DFT results

Q: What does r²SCAN give for rhombohedral Ag$_6$(PF$_6$)F$_6$ (R$\bar{3}$, no. 148)?
A: The Ag local moment is 0.11 μ_B.